Computed values

Within r2SCAN with semicore states, a Zn atom (bonded to 4 O at 1.89 to 2.11 Å) (the 3rd highest in coupling of 3 such) in a-InGaZnO4 model prepared by cooling at 270 K/ps (non-defective cell, melt-quench realization 8) (remark: such values missed their lab check; a learned potential made the glass) is found to have a quadrupole coupling C_Q of ⁶⁷Zn of -30.8 MHz.
Within r2SCAN+rVV10//rev-vdW-DF2, CH3C(O)CHCO adsorbed on the Cu (111) facet (remark: the same calculation in rev-vdW-DF2 missed its lab check on binding energies) is found to have a harmonic free energy of adsorption at 10 Pa (200 °C) of 0.00 eV, a harmonic free energy of adsorption at 10 Pa (300 °C) of 0.29 eV and a harmonic free energy of adsorption at 10 Pa (400 °C) of 0.57 eV.
Ni substituting for Al at the Σ3 (112)[1-10] symmetric tilt grain boundary in CsCl-type NiAl (1.24 solute atoms per nm²) was studied in LAK + Landauer transport (remark: the same calculation in r2SCAN missed its lab check on pure metals' clean boundaries; may not be converged), where its specific resistance added to the clean boundary's equals 0.068 fΩ m², its specific resistance equals 0.374 fΩ m², its mean electron reflection probability equals 28.1 % and its Landauer conductance per area equals 0.7517 ×10¹⁵ S/m².
the gas-phase reaction HfCp2Cl2 + Si(OH)(CH3)(OSiH3)2 → Hf(OSi(CH3)(OSiH3)2)CpCl2 + CpH (second reactant: a molecular model of a silanol beside a methyl; surface modeled: a low-k organosilicate) was studied in ωB97X-D3(BJ), where its Hf-C distance (reacting bond in the first reactant) equals 2.48 Å, its Hf-C Mayer bond order (reacting bond in the first reactant) equals 1.80, its Hirshfeld charge on the Hf in the first reactant equals 0.51 e, its H-O distance (reacting bond in the second reactant) equals 0.96 Å and its H-O Mayer bond order (reacting bond in the second reactant) equals 0.93.
Within PBE0-D3(BJ)//ωB97X-D3(BJ), the gas-phase reaction RuCp2 + SiF(OSiH3)3 → RuCpF + Si(OSiH3)3(cyclo[CHCHCHCHCH]) (second reactant: a molecular model of a fluoride; surface modeled: silica) (remark: not checked against measurements) is found to have a transition-state enthalpy at 298 K (relative to the separated reactants, singlet path, step 1 of 2) of 224.9 kJ/mol.
Within a collision-limit estimate on r2SCAN-D4//PBE0-D3(BJ), the gas-phase reaction TeClI → TeCl + I (remark: not checked against measurements; spin-orbit coupling is treated only roughly) is found to have a log10 of an upper bound on the high-pressure rate constant in s⁻¹ (200 °C) of -2.1, a log10 of an upper bound on the high-pressure rate constant in s⁻¹ (300 °C) of 0.9 and a log10 of an upper bound on the high-pressure rate constant in s⁻¹ (400 °C) of 3.0.
The reaction SiH2* → SiH* + H* (decomposition of an adsorbed fragment; the group's H moves to a surface Si atom that is bonded to its site) bridging neighbouring atoms of two dimers in one row (Si and Si) on otherwise clean Si(001)-2×1 with one P atom substituted at the nearest equivalent top-layer site that is not bonded to the site (lateral cell area of 2.36 nm²) was studied in transition-state theory on rev-vdW-DF2//r2SCAN+rVV10 (remark: r2SCAN+rVV10 missed its lab check on barriers), where its log10 of the rate constant of crossing the barrier in s⁻¹ (400 °C) equals 7.2, its log10 of the rate constant of crossing the barrier in s⁻¹ (600 °C) equals 8.6, its log10 of the rate constant of crossing the barrier in s⁻¹ (800 °C) equals 9.5 and its log10 of the rate constant of crossing the barrier in s⁻¹ (1000 °C) equals 10.1.
a single gas-phase pair of neutral S and Tl atoms (lowest state found, E(AB) − E(A) − E(B)) was studied in scalar-relativistic r2SCAN (remark: not checked against measurements), where its interaction energy (0.3 Å apart) equals 7621.1 eV, its interaction energy (0.35 Å apart) equals 5144.2 eV, its interaction energy (0.4 Å apart) equals 3583.0 eV, its interaction energy (0.45 Å apart) equals 2550.2 eV, its interaction energy (0.5 Å apart) equals 1856.8 eV and its interaction energy (0.6 Å apart) equals 1051.3 eV.